DFT results

According to DFT-PBEsol, an isolated sheet of ordered TaSe₁.₂₅S₀.₇₅ (remark: doubtful: the cell and its end members may not have kept one structure) has an energy of mixing from TaS2 and TaSe2 as such sheets of -5.108 meV/atom.
According to DFT-r2SCAN, a sheet of TaSeS (remark: doubtful: it includes the strain energy of another functional's geometry) has an energy of mixing from TaS2 and TaSe2 as such sheets of -4.575 meV/atom.